## sodium indium sulfide Na3InS3 [C2/c, no. 15]
r2SCAN+rVV10 results
average Bader volume of Na: 10.1 Å³
average Bader volume of In: 19.5 Å³
average Bader volume of S: 40.5 Å³

## Ca4SbTe3 [Pm-3m, no. 221], recoil-free γ-ray resonance absorption by antimony-121
r2SCAN+rVV10 results
δIS (Sb, rel. to InSb): 0.55 mm/s
antimony nuclear quadrupole coupling e²Qq: 0.00 mm/s

## rhodium bismuth telluride Rh3Bi2Te2 [P21/c, no. 14]
r²SCAN results
number of electrons in occupied 4d states per Rh atom: 8.4
barycentre of the filled part of the Rh 4d band referenced to the Fermi energy: -2.63 eV
number of electrons in occupied 6s states per Bi atom: 1.8
barycentre of the filled part of the Bi 6s band referenced to the Fermi energy: -11.26 eV
number of electrons in occupied 6p states per Bi atom: 3.0
barycentre of the filled part of the Bi 6p band referenced to the Fermi energy: -3.31 eV

## copper indium fluoride Cu2InF6 [C2/m, no. 12]
r²SCAN results
formation energy per atom: -2.0 eV atom⁻¹